First-principles data

Within DFT-r2SCAN, InAlN2 (R-3m) (+3.6% biaxial strain in the (0001) plane, other dimensions held) is found to have a strain-induced change in total energy of 43.38 meV per atom and an average in-plane normal stress (+ tensile, − compressive) of 17.45 GPa.
Ir4CuAl3 (#123) was studied in HSE12s, where its density of electronic states g(E) within roughly 0.2 eV on either side of the Fermi level equals 0.197 states/eV per atom.
Within AM05, B3N2P (#44) is found to have an effective mass of electrons of 0.28 m0.
Within r²SCAN+D3(BJ)-ATM, 2H-YCuO2 (P63/mmc) (+1.6% uniaxial strain along [0001]) is found to have a lowest zone-center optical phonon frequency (negative if imaginary) of 42.85 1/cm, an average electronic part of the relative permittivity of 4.633, a static refractive index n(0) averaged over directions of 2.152 and a linear birefringence (e-ray index minus o-ray index) of -0.145.
Within rVV10, CoNi2Ga (#123) (-3% uniaxial strain along [001]) is found to have a density of electronic states g(E) within roughly 0.2 eV on either side of the Fermi level of 1.177 states/eV per atom, a mean Fermi speed of 1.876 10⁵ m/s, a spin polarization P close to the Fermi level of -77.16 %, a largest atomic spin magnetic moment of 1.345 Bohr magnetons, a strain-induced change in total energy of 3.616 meV per atom and a uniaxial tensile stress (negative in compression) of -3.156 GPa.
Within DFT-r2SCAN, KTlInBr3 (#44) is found to have a calculated bandgap of 2.63 eV.
Within DFT-PBEsol, Y2ZnAl3 (#156) (on the lattice of Y2ZnGa3) is found to have a ρ_0 × λ (∥ c) of 20.51 10⁻¹⁶ Ω m².
Ta2WNbP4 (#187) was studied in DFT-PBEsol, where its density of electronic states g(E) within roughly 0.2 eV on either side of the Fermi level equals 0.314 states/eV per atom, its Hill-averaged shear modulus G_H equals 139.4 GPa, its aggregate Young's modulus Y (VRH) equals 345.5 GPa, its elastic tensor component C11 equals 328.4 GPa, its elastic tensor component C12 equals 116.9 GPa and its elastic tensor component C13 equals 174.2 GPa.
Ca3Pd2 (#71) was studied in DFT-r2SCAN, where its atomic volume equals 25.7 Å³/atom.
Within mBEEF, L12 yttrium trialuminide (#221) is found to have an atomic volume of 18.9 Å³/atom.
CdAlSiN3 (P21) (-3% biaxial strain in the (100) plane) was studied in DFT-HSE06, where its lattice parameter along the a axis equals 5.613 angstrom, its unit-cell parameter b equals 4.898 angstrom, its lattice constant c equals 5.630 angstrom, its density equals 5.330 g/cm³, its avg. NN distance r_NN equals 1.830 angstrom and its smallest first-neighbour distance of aluminum equals 1.834 angstrom.
Within PET-OMAD-S (machine-learned potential), MgCu2Sn (P4/mmm) is found to have a bulk modulus B of 82 GPa.